Calculated properties

Sr2Bi4Ti5O18 [P1] | r2SCAN, on the structure from HSE06 | high-frequency dielectric constant calculated with r2SCAN 5.68
orthorhombic Ba3Al2As4 [Pnma, #62] | r2SCAN, on the structure from HSEsol | high-frequency dielectric constant calculated with r2SCAN 8.56
wolframite-type MgWO4 [P2/c, #13] | r2SCAN, on the structure from HSE06 | high-frequency dielectric constant calculated with r2SCAN 4.06
monoclinic YSb3S6 [P2_1/m, #11] | r2SCAN, on the structure from r2SCAN+rVV10 | high-frequency dielectric constant calculated with r2SCAN 11.41
orthorhombic RuSi2 [Cmce, #64] | r2SCAN, on the structure from r2SCAN | high-frequency dielectric constant calculated with r2SCAN 17.88
palmierite-type Sr3V2O8 | r2SCAN, on the structure from r2SCANh | high-frequency dielectric constant calculated with r2SCAN 3.58
scheelite-type SrMoO4 [I41/a] | r2SCAN, on the structure from HSE06 | high-frequency dielectric constant calculated with r2SCAN 3.39
monoclinic Na3Bi2(BO3)3 [P2_1/c, #14] | r2SCAN, on the structure from r2SCANh | high-frequency dielectric constant calculated with r2SCAN 3.38